[r²SCAN+rVV10//rev-vdW-DF2] Mo(cyclo-CCHCHCHCH)(CO)2(NO) adsorbed on the Mo(111) surface (remark: the same calculation in rev-vdW-DF2 missed its lab check): formation energy referenced to solid Mo and gas-phase CH4, H2O, NH3 and H2 = 8.28 eV
[r²SCAN+rVV10//rev-vdW-DF2] CH2C(C)C(C)CO adsorbed on the Ru (0001) facet (remark: the same calculation in rev-vdW-DF2 missed its lab check): ΔE_form with CH4, H2O and H2 gases as the energy reference = 7.75 eV
[r²SCAN+rVV10//rev-vdW-DF2] RhCl(PF3) adsorbed on Rh(111) precovered with 6.0 O per nm², 1.01 nm² cell (remark: the same calculation in rev-vdW-DF2 missed its lab check on clean surfaces; the slab's lower magnetic state isn't used): formation energy referenced to solid Rh and gas-phase HCl, HF, PH3 and H2 = -2.82 eV, adsorption energy difference from the bare surface (positive if weaker) = 1.03 eV
[DD-PBE0] interstitial Cl in amorphous InGaZnO4 of low density (4.75 g/cm³), at a site where it rests at charge -1 as a chloride ion, with Cl bonded to Zn at 2.25 Å, Zn at 2.67 Å, Fermi level at the conduction band minimum, against ½Cl2 (remark: a learned potential made the glass; not checked against measurements; one site in one model): energy of formation for charge state -1 = -3.01 eV